Computed values

r²SCAN molecular dynamics gives one impact of a neutral 25 eV Kr atom on p(2×2)-reconstructed Si(100) (initially bare, buckled dimers) after an uptake of 13.5 F atoms nm⁻² (normal incidence, impact parameter 0.72 Å to F (1.0 Å above the top) and 1.81 Å to Si (0.2 Å below the top), slab at 0 K) (remark: not checked against measurements; a longer run might end differently; one trajectory, not a mean) a count of broken slab bonds among the remaining atoms after relaxation of 3 and a count of newly formed bonds among the remaining slab atoms after relaxation of 2.

r²SCAN molecular dynamics gives one impact of a neutral 25 eV O atom on bare TiN(100) (incident along the normal, aimed at a point 0.1 Å from the highest Ti atom, on a line that passes 0.10 Å from Ti 0.2 Å below the top and 0.10 Å from N 2.2 Å below the top, slab at 0 K) (remark: not checked against measurements; the pseudopotentials make the closest collision's repulsion too high; one trajectory, not a mean) a final number of broken substrate bonds of 0.00.

r²SCAN molecular dynamics predicts that one impact of a neutral 15 eV Ar atom on bare amorphous InGaZnO4 (incident along the normal, on a line that passes 0.86 Å from O 2.0 Å below the top and 1.02 Å from Zn 2.0 Å below the top, slab at 0 K) (remark: not checked against measurements; one trajectory, not a mean; a learned potential made the glass) has a final number of broken substrate bonds of 0.00.